bcc Nb (111) on AlB2-type YSi₂ (11-20)
functional: r²SCAN+rVV10
work of separation (WoS): 3.03 J m-2
closest atomic contact across the interface: 2.64 Å
ΔΦ (Nb relative to YSi₂): 0.12 eV